Simulation summary

a-SiO₂ (4.1 OH/nm²), reaction O-H* + HfCp2Cl2 → O-Hf(C5H5)2Cl* + HCl (HfCp2Cl2 = dichlorobis(cyclopentadienyl)hafnium) at a full inhibitor layer of bis(dimethylamino)dimethylsilane (bound by SiMe2(NMe2)2 + H* → SiC4H12N* + C2H7N; 2.1 per nm²), less one molecule per cell,, 1.45 nm² cell, gas at 10 Pa | transition-state theory on rev-vdW-DF2//r2SCAN+rVV10 (remark: not checked against measurements; one patch of a glass that a learned potential made; the reference layer relaxed to a lower form; the slab has a lower form; with estimated vibrations) | Arrhenius activation energy of the reaction from the adsorbed state at 250 °C 1.22 eV | common logarithm of the forward reaction rate coefficient (per second, from the adsorbed state) at 250 °C 0.0 | log10 k_r (reverse reaction, k_r in s⁻¹) at 250 °C 7.7 | log10 of the reaction probability per impingement at T = 250 °C -11.0